Calculated properties

When the reaction CH3CH2I* → C2H5* + I* on Ru(0001) precovered with 4.9 C2H5 per nm² (1.02 nm² cell) is calculated with harmonic transition-state theory on rev-vdW-DF2 (remark: this method missed its lab check on clean surfaces' barriers; the layer has a lower arrangement that the search missed; the program warned about an electronic state; the search may have missed a lower arrangement of the layer; any barrier to entering the layer is left out), the log10 of the probability of reaction per impinging gas molecule at 300 °C, provided the layer does not block it is -0.3.
We ran harmonic transition-state theory on rev-vdW-DF2 on the reaction Sc(Me-amd)Cp2* → Sc(Me-amd)(Cp)* + (Cp)* on Al/Sc-terminated Al3Sc(111) precovered with 2.0 (Cp) per nm² (2.03 nm² cell, Me-amd: N,N'-dimethylacetamidinate) (remark: this method missed its lab check on clean surfaces' barriers; the path may rise further; any barrier to entering the layer is left out; only an estimate, as no saddle converged; may be too fast, as any rise to the separated fragments isn't counted) and found that its log10 of the probability of reaction per impinging gas molecule at 300 °C, provided the layer does not block it is -4.2.
When CH3CH(CH3)OH* → CH3C(CH3)OH* + H* on Mo(110) precovered with 5.3 Br/nm² (1.12 nm² of surface per periodic cell) is calculated with harmonic transition-state theory on RPBE//rev-vdW-DF2 (remark: the layer rearranges into a higher form than its reference, and a lower one may exist; may be too fast, as any rise to the separated fragments isn't counted), the log10 of the probability of reaction per impinging gas molecule at 300 °C, provided the layer does not block it is -21.2.
When the reaction SiH4* → SiH3* + H* on Si-terminated NbSi2(10-12) precovered with 7.8 CH3 per nm² (1.53 nm² cell) is calculated with harmonic transition-state theory on rev-vdW-DF2 (remark: this method missed its lab check on clean surfaces' barriers; the surface itself rearranges; the layer rearranges into a higher form than its reference, and a lower one may exist; may include a further rebuilding of the surface; any barrier to entering the layer is left out), the log10 of the probability of reaction per impinging gas molecule at 300 °C, provided the layer does not block it is -1.3.